Computed values

Compound	System	Theory	Remark	Longitudinal sound speed along c at open circuit [km/s]
magnesium- and germanium-codoped wurtzite GaN, with 4.17% and 4.17% of cation sites occupied, respectively	cell and ions relaxed to zero stress, single Ga44Mg2Ge2N48 SQS cell	DFT (LDA)	not checked against measurements	8.11
magnesium- and titanium-codoped wurtzite GaN, with 25% and 25% of cation sites occupied, respectively	cell and ions relaxed to zero stress, single Ga24Mg12Ti12N48 SQS cell	hybrid DFT (HSE06)	not checked against measurements	7.55
Mg-substituted wurtzite ZnO (66.7% cation-site substitution)	(0001) film, biaxial strain ε = -1%, one quasi-random cation arrangement in a Mg32Zn16O48 cell	r2SCAN+rVV10	not checked against measurements	7.64
Y-substituted wurtzite AlN (50% cation-site substitution)	cell and ions relaxed to zero stress, single Al24Y24N48 SQS cell	r2SCAN+rVV10	-	7.15
Be-substituted wurtzite ZnO (25% cation-site substitution)	(0001) film, biaxial strain ε = -1%, one quasi-random cation arrangement in a Zn36Be12O48 cell	r2SCAN+rVV10	not checked against measurements	7.08
wurtzite-phase Zn0.67Mg0.33O with an uncompensated oxygen vacancy concentration of 4.17% of O sites	cell and ions relaxed to zero stress, single Zn32Mg16O46 SQS cell	r2SCAN+rVV10	not checked against measurements	6.48
ZnO (wurtzite)	(0001)-oriented film, -3% biaxial strain	DFT (LDA)	not checked against measurements	7.21
wurtzite Al0.67Sc0.33N with Mg on 6.25% of the cation sites and compensating vacancies on 2.08% of the N sites	stress-free, one quasi-random Al29Sc16Mg3N47 cell	DFT (LDA)	-	8.24
magnesium- and tin-codoped wurtzite AlN, with 8.33% and 8.33% of cation sites occupied, respectively	cell and ions relaxed to zero stress, single Al40Mg4Sn4N48 SQS cell	DFT (LDA)	-	9.80
Sc-substituted wurtzite AlN (27.1% cation-site substitution)	cell and ions relaxed to zero stress, single Al35Sc13N48 SQS cell	r2SCAN+rVV10	-	9.26
Cd-substituted wurtzite ZnO (4.17% cation-site substitution)	cell and ions relaxed to zero stress, single Zn46Cd2O48 SQS cell	r2SCAN+rVV10	not checked against measurements	6.38
wurtzite AlN with Ca on 16.7% of the cation sites and Ti on 16.7% of the cation sites	stress-free, one quasi-random Al32Ca8Ti8N48 cell	DFT-PBEsol	-	8.57
wurtzite AlN with La on 8.33% of the cation sites, with the dopants filling adjacent basal planes in turn	stress-free, Al44La4N48 cell	DFT (LDA)	-	9.47
wurtzite ZnO with 4.17% of the anions replaced by S	unstrained Zn48O46S2 supercell	r2SCAN+rVV10	not checked against measurements	6.48
wurtzite GaN with Zn on 16.7% of the cation sites and Zr on 16.7% of the cation sites	(0001) film at 0% biaxial strain, one quasi-random Ga32Zn8Zr8N48 cell	DFT (r2SCAN)	not checked against measurements	6.97
strontium- and germanium-codoped wurtzite GaN, with 16.7% and 16.7% of cation sites occupied, respectively	cell and ions relaxed to zero stress, single Ga32Sr8Ge8N48 SQS cell	r2SCAN+rVV10	not checked against measurements; linear only in small strains	6.16
Y-substituted wurtzite AlN (41.7% cation-site substitution)	cell and ions relaxed to zero stress, single Al28Y20N48 SQS cell	DFT (r2SCAN)	-	7.47
Li-doped wurtzite Zn0.67Mg0.33O with 4.17% cation substitution and compensating O vacancies on 2.08% of O sites	cell and ions relaxed to zero stress, single Zn30Mg16Li2O47 SQS cell	DFT (LDA)	not checked against measurements	6.71
wurtzite GaN with Sc on 25% of the cation sites	(0001) film at -3% biaxial strain, one quasi-random Ga36Sc12N48 cell	DFT (r2SCAN)	not checked against measurements	7.89
wurtzite ZnO with Li on 8.33% of the cation sites and In on 8.33% of the cation sites	stress-free, one quasi-random Zn40Li4In4O48 cell	hybrid DFT (HSE06)	not checked against measurements	5.70
lanthanum-doped wurtzite Zn0.67Mg0.33O (8.33% of the cation sites) with 4.17% compensating cation vacancies	cell and ions relaxed to zero stress, single Zn26Mg16La4O48 SQS cell	hybrid DFT (HSE06)	not checked against measurements	6.11
strontium- and germanium-codoped wurtzite GaN, with 8.33% and 8.33% of cation sites occupied, respectively	cell and ions relaxed to zero stress, single Ga40Sr4Ge4N48 SQS cell	DFT-PBEsol	not checked against measurements	7.23
B-substituted wurtzite AlN (12.5% cation-site substitution)	cell and ions relaxed to zero stress, single Al42B6N48 SQS cell	DFT (LDA)	-	11.18
Ga-substituted wurtzite Al0.67Sc0.33N (16.7% cation-site substitution)	(0001) film, biaxial strain ε = +3%, one quasi-random cation arrangement in an Al24Sc16Ga8N48 cell	DFT (LDA)	not checked against measurements	7.76
Ga-substituted wurtzite Al0.75Sc0.25N (8.33% cation-site substitution)	(0001) film, biaxial strain ε = -2%, one quasi-random cation arrangement in an Al32Sc12Ga4N48 cell	DFT-PBEsol	not checked against measurements	9.19
Sc-substituted wurtzite AlN (37.5% cation-site substitution)	cell and ions relaxed to zero stress, single Al30Sc18N48 SQS cell	r2SCAN+rVV10	-	8.56
hexagonal wurtzite Al0.75Sc0.25N with a cation-site Be fraction of 2.08% and an anion-site O fraction of 2.08%	cell and ions relaxed to zero stress, single Al35Sc12BeN47O SQS cell	r2SCAN+rVV10	-	9.34
Sc-substituted wurtzite AlN (16.7% cation-site substitution)	(0001) film, biaxial strain ε = +2%, one quasi-random cation arrangement in an Al40Sc8N48 cell	r2SCAN+rVV10	not checked against measurements	9.48
wurtzite AlN with B on 16.7% of the cation sites	(0001) film at -1% biaxial strain, one quasi-random Al40B8N48 cell	DFT (LDA)	not checked against measurements	11.29
Be-doped wurtzite Al0.75Sc0.25N with 6.25% cation substitution and compensating N vacancies on 2.08% of N sites	cell and ions relaxed to zero stress, single Al33Sc12Be3N47 SQS cell	DFT (r2SCAN)	-	9.33
zinc- and germanium-codoped wurtzite AlN, with 4.17% and 4.17% of cation sites occupied, respectively	cell and ions relaxed to zero stress, single Al44Zn2Ge2N48 SQS cell	r2SCAN+rVV10	-	10.77
wurtzite-phase ZnO with an uncompensated oxygen vacancy concentration of 2.08% of O sites	unstrained Zn48O47 supercell	DFT-PBEsol	not checked against measurements	6.23